formula	symmetry	system	method	remark	result
short-circuited Mo(110)/Hf0.5Zr0.5O2(001)/Mo(110) capacitor with a polar Pca2_1 film	-	8 cation planes thick, ordered alloy, bcc Mo strained to fit the film, abrupt single-domain model, polarization counted from cubic fluorite, with Ru in place of the metal of the electrode's first plane at its top interface, polarized away from the top interface, planes counted from the interface that the polarization points away from	r2SCAN+rVV10	not checked against measurements	out-of-plane polar cation–anion displacement in cation layer 2 0.26 Å; out-of-plane polar cation–anion displacement in cation layer 3 0.27 Å; out-of-plane polar cation–anion displacement in cation layer 4 0.27 Å; out-of-plane polar cation–anion displacement in cation layer 5 0.27 Å; out-of-plane polar cation–anion displacement in cation layer 6 0.28 Å; out-of-plane polar cation–anion displacement in cation layer 7 0.27 Å
the reaction CH3CH(CH3)OH* → CH3CH(CH2)OH* + H* on Rh(111) precovered with 1.3 hfac per nm²	-	1.57 nm² cell, hfac: hexafluoroacetylacetonate	harmonic transition-state theory on RPBE//rev-vdW-DF2	may be too fast, as any rise to the separated fragments isn't counted	log10 of the forward rate constant in s⁻¹ at 200 °C 5.8; log10 of the forward rate constant in s⁻¹ at 300 °C 7.0; log10 of the forward rate constant in s⁻¹ at 400 °C 7.9
monoclinic ZrO2	P21/c	Ti on Zr's site next to interstitial F, charge -2, spin 1/2, about C1 symmetry, nucleus: O with 1 Ti at 1.97 Å and 2 Zr at 2.06 to 2.10 Å, 1.97 Å from the atom with the most spin	r2SCAN on HSE06 geometries	-	nuclear quadrupole coupling constant of ¹⁷O -1.07 MHz; Voronoi spin population of the atom -0.006 electrons
a-Ga-Zn-O (cation ratio Ga:Zn = 1:1)	-	O atom (bonded to 4 Zn; 3.43 Å from the defect) at an O vacancy with one H 2.8 Å away (charge -1; as H on metal; the missing O was bonded to 2 Ga and 1 Zn; the metals nearest to the vacant site are Ga at 1.5 Å, Zn at 1.9 Å, Ga at 2.1 Å, Zn at 3.3 Å and Ga at 3.4 Å)	r²SCAN	such values missed their lab check; a learned potential made the glass; metals trap two of the electrons	¹⁷O QCC (C_Q) 1.99 MHz; asymmetry parameter η of the electric field gradient tensor 0.50
Sb-substituted ZnTe (F-43m, 1.56% Sb occupancy on the Te site, 2.8×10²⁰ cm⁻³)	-	without spin-orbit coupling, r2SCAN+rVV10 cell size and shape kept as before doping, periodically spaced neutral dopants	r²SCAN	the same calculation in HSE06 missed its lab check	Moss–Burstein shift from rigid-band doping of the pure host to the same hole concentration 0.198 eV; optical m* (undoped host, RBA, same hole density p) 0.509 m_0; rigid-band unscreened plasma energy of the pristine host at equal hole density 0.868 eV
vacuum-separated ZrO2 (001) slab containing 6 cation planes and constructed from the non-centrosymmetric orthorhombic structure (space group Pca2_1)	-	polar direction [001], 1×2 periodicity, 2 each of OH⁻/H⁺ adsorbed on the positive/negative surface, 2 Zr-site Gd and 1 V_O, all per 53 Å² cell, dopants in the film's center	one-shot HSE06 on r2SCAN+rVV10 orbitals and geometries	not checked against measurements; the doped film is only metastable; includes a rearrangement of a face	E_sol (from bixbyite Gd2O3, releasing m-ZrO2) -0.150 eV per Gd
Ti2AlN	P63/mmc	F trapped at a vacancy of N, F next to 6 Ti, including the vacancy's formation, F taken from HF with release of H2, removed N referred to the pure element	r²SCAN	not checked against measurements	solution energy E_sol excluding zero-point energy 4.02 eV; solution energy E_sol including zero-point energy 3.96 eV
silicon(IV) oxide (SiO2)	P42/mnm, #136	rutile-type, [001] uniaxial tension, all other stress components relaxed	r²SCAN	not checked against measurements; in r2SCAN an instability sets in before the peak	ε_eng at peak tensile stress 25 %
amorphous indium gallium zinc oxide with an atomic ratio of In:Ga:Zn = 2:3:1	-	In atom (bonded to 5 O at 2.08 to 2.16 Å), defect-free quenched configuration #7	r2SCAN with semicore states	such values missed their lab check, which had only other elements; a learned potential made the glass	¹¹⁵In nuclear quadrupole coupling constant (C_Q) 314 MHz
a-In-Ga-O (cation ratio In:Ga = 2:1)	-	O atom (bonded to 2 In and 2 Ga; 2.89 Å from the defect) at an O vacancy (charge +2; the missing O was bonded to 3 In and 1 Ga; nearest metals In at 2.3 Å, Ga at 2.4 Å, In at 2.5 Å, In at 3.2 Å and Ga at 3.5 Å)	HSE06 on r2SCAN geometries	such values missed their lab check; a learned potential made the glass	¹⁷O QCC (C_Q) -5.93 MHz
Si0.5Ge0.5(100)-(2 × 1) with singly H-capped dimer atoms and 4.9 × 10¹⁴ cm⁻² of H replaced by F	-	recoil ejection of SiF2 from the surface, center-of-mass impulse on SiF2 along the outward normal, with its Si atom 3.01 Å below the highest atom and 2 Si-Si bonds to the substrate, cell area 1.22 nm², T = 0 K	HSE06 on r2SCAN geometries	not checked against measurements	frozen-geometry removal energy E_rem of neutral SiF2 3.61 eV
monoclinic hafnium(IV) oxide	-	N_{O}–Nb_{Hf} complex, charge -1, spin 1/2, on the O site with 4 Hf at a mean 2.20 Å, about C1 symmetry, nucleus: Nb with 6 O at 2.05 to 2.26 Å and 1 N at 2.12 Å, part of the defect and with the most spin	HSE	transition-metal guests' couplings missed their lab check; much of the isotropic part may be the PAW potential's error; the PAW potential put a test molecule's isotropic part far off; the orbital term is left out, and may be large	isotropic part of the ⁹³Nb hyperfine tensor -259 MHz